Computed values

We ran LDA+U on K2NiF4-type La₂NiO₄ (+4.5% uniaxial strain along [001]) (remark: not the ground state) and found that its net magnetic moment μ is 0.29 μB/atom.